crystal  space group  method  result
Tb2Ni2Sn  Immm  r²SCAN  N_5d(EF) of Tb in states/(eV·Tb atom) 0.68; N_3d(EF) of Ni in states/(eV·Ni atom) 0.50; N_5s(EF) of Sn in states/(eV·Sn atom) 0.029; N_5p(EF) of Sn in states/(eV·Sn atom) 0.41
ordered Ta0.5Nb0.5S2  Pm, No. 6  r²SCAN+rVV10  stiffness matrix element C46 2.8 GPa